First-principles data

crystal	symmetry	case	theory	result	experiment
Mg₂ScSbN₄	Pmn2₁	-	evGW@r²SCAN	computed band gap 4.1 eV	-
Fe₄Rh	I4/m	-	r²SCAN-L	magnetic moment 2.3 μB/atom	Fe0.8Rh0.2 (alloy): saturation moment per atom = 2.42 μB
Co₅NiAl₆	Cmmm	-	r²SCAN	formation energy -0.6 eV/atom	-
Fe5Pb	P4/mmm	spins ferromagnetic	r²SCAN	volume 14 Å³/atom	-